## ordered MgS0.8Se0.2 (I4/mmm, no. 139)
DFT-LDA results
ΔEf: -1.53 eV/atom